Computed values

* Zr3Pd4As4 (space group I-42m): HISS average volume per atom 19.9 A^3/atom